orthorhombic Bi$_{4}$CaSr$_{3}$K$_{2}$Rb$_{2}$ in Fmm2, No. 42, cell parameters taken from Rb$_{2}$K$_{2}$Sr$_{3}$CaSb$_{4}$ by optB88-vdW → calculated band-gap energy 0.8 eV
CdHfO3 in R-3, +1.6% biaxial strain in the (10-10) plane by r2SCAN → calculated band-gap energy 3.4 eV
tetragonal Pt$_{2}$BaAs in I$\bar{4}$2d, No. 122 by HSE06 → calculated band-gap energy 0.0 eV
rhombohedral VInO$_{2}$ in R$\bar{3}$m, No. 166 by optB88-vdW+U → calculated band-gap energy 0.0 eV